## CaCu5-type Cu5La
DFT-r2SCAN results
remark: not checked against measurements; the phonons aren't converged
EPC constant λ: 0.518
a-axis transport EPC constant: 0.506
λ_tr along the c axis: 0.603
ω_log: 10.8 meV

## am-InGaZnO4 with a surface OH concentration of 6.9 per nm², Cl atom (bonded to Al; accepting an H bond from O; one of 2 alike) of intact adsorbed AlCl3, adsorbate coverage of 0.86 per nm²
r²SCAN ΔSCF on r²SCAN+rVV10 geometries results
remark: not checked against measurements; one small patch, and a learned potential made the glass; the surface is metastable, as it has a lower form; a bond of the surface opens
Cl 2p3/2 binding energy shift relative to Cl bonded to Al in gas-phase AlCl3: -2.53 eV
Cl 2p3/2 initial-state shift vs. Al-bound Cl in AlCl3(g): -1.48 eV
final-state component ΔE_final of the Cl 2p3/2 shift from Cl bonded to Al in AlCl3 gas: -1.05 eV

## wurtzite CoO(0001) with 5.7 bridging OH per nm² (a model of cobalt's native oxide), reaction HfCl4 → HfCl3* + Cl*, 1.40 nm² cell, gas at 10 Pa
transition-state theory on HSE06-D3(BJ)//r²SCAN+rVV10 results
remark: r2SCAN+rVV10 missed its lab check on sticking probabilities; includes a rearrangement of the surface
log10 of the site-normalized net reaction rate in s⁻¹ at 150 °C, with competing channels neglected: 4.2
log10 of the site-normalized net reaction rate in s⁻¹ at 250 °C, with competing channels neglected: 4.1
log10 of the site-normalized net reaction rate in s⁻¹ at 350 °C, with competing channels neglected: 3.9
log10 of the site-normalized net reaction rate in s⁻¹ at 450 °C, with competing channels neglected: 3.6

## bare W(110) slab, reaction Mo(C6H6)2 → C12H11Mo* + H* (by C-H scission) at a full inhibitor layer of butanethiol (bound by BuSH → C4H9* + S* + ½ H2; 2.7 per nm²), 1.48 nm² supercell, gas pressure 10 Pa
transition-state theory on r²SCAN+rVV10 results
remark: not checked against measurements; from a constrained structure, not a true saddle; the inhibitors move aside, over an unknown barrier; the top may be a constrained point on the way into the layer; the true top may be higher; with estimated vibrations
Arrhenius activation energy of the reaction from the adsorbed state at 250 °C: 1.89 eV
log10(A / s⁻¹) for the reaction from the adsorbed state at 250 °C: 11.9
log10 of the surface reaction rate constant relative to the adsorbed state, k in s⁻¹, T = 250 °C: -6.3
log10 k_r (reverse reaction, k_r in s⁻¹) at 250 °C: -1.6

## (212)-oriented twin boundary within monoclinic HfO2
DFT-PBEsol results
remark: not checked against measurements
W_sep: 1.57 J/m^2

## transition state of the gas-phase protolysis RhCp(CO)2 + HCOOH → Rh(HCOO)(CO)2 + CpH, singlet pathway
ωB97X-D3(BJ) results
length of the forming H–C bond: 1.42 Å
H–C Mayer bond order (forming bond): 0.45

## orthorhombic Al3Zr2 (space group Fdd2), DFT-r2SCAN optimised structure, c_0 < a_0 < b_0
HSE06 + Boltzmann transport with a constant relaxation time results
remark: the same calculation in r2SCAN missed its lab check on Hall coefficients for a constant mean free path; so anisotropic that a polycrystal's value can lie far from the mean
295 K ordinary Hall coeff. (low field, B along a, − for electrons, + for holes): 3.53 ×10⁻¹⁰ m³/C
low-field Hall coefficient R_0 for H ∥ b at T = 295 K: 3.00 ×10⁻¹⁰ m³/C
initial slope dρ_H/dB of the ordinary Hall resistivity at 295 K for B ∥ c (negative if electron-like): 5.28 ×10⁻¹⁰ m³/C
ordinary R_H at 295 K (low-field limit, directional average, negative if electron-like): 3.94 ×10⁻¹⁰ m³/C

## gas-phase reaction SiH2I2 → SiHI + HI
transition-state theory on ωB97M-V results
remark: not checked against measurements; the saddle lies below the separated products
log10 of the high-pressure-limit rate constant in s⁻¹ at 200 °C: -12.8
log10 of the high-pressure-limit rate constant in s⁻¹ at 300 °C: -8.1
log10 of the high-pressure-limit rate constant in s⁻¹ at 400 °C: -4.8

## 4H-carborundum, mercury replacing silicon (Hg_Si), at the h site of Si, total magnetic moment 3 μ_B for q = +1 and 2 μ_B for q = 0
DD-r²SCAN results
ε(+/0) − E_v: 0.71 eV
E_c − ε(+/0): 2.79 eV

## Al(CH3CH(CH2)CH3)(CH3)* on Al-terminated Al3Ta(110)
optB88-vdW//rev-vdW-DF2 results
remark: the same calculation in rev-vdW-DF2 missed its lab check
ΔE_f (vs. Al(s), CH4(g), H2(g)): 2.34 eV

## Si substituting for Ni at the coincidence interface of Si-terminated NiSi2(111) with Ta-terminated WC-type TaN(0001), substituting on the most compressed Ni site, one antisite atom per 0.88 nm², matched at 7:12 surface cells, rotated by 10.9°, TaN strained by -1% and -1%
DFT-r2SCAN results
remark: not checked against measurements; an idealized interface, with no sites tried inside the TaN; the antisite atom relaxes over 1 Å off that site
E_seg vs. substitutional solute in bulk NiSi2 (E_seg < 0: segregation favored): -0.06 eV

## cubic iridium (Ir) (space group Fm-3m), suspended (100)-oriented film, 1.16 nm in thickness,, slab of 6 atomic layers, ordered O adlayer (6.7 atoms/nm²) on the top surface, 300 K, transport along [011]
PBEsol + non-self-consistent spin-orbit coupling on rescaled r²SCAN geometries results
remark: not checked against measurements
G_ball/W: 15.8 G₀/nm
ballistic conductance per unit area: 1.07 ×10¹⁵ S/m²
bulk-normalized ballistic conductance per area: 0.549
σ/σ_bulk in the constant relaxation time approximation with τ = τ_bulk: 0.327
ballistic conductance normalized to the clean-film value in the same crystallographic direction: 0.730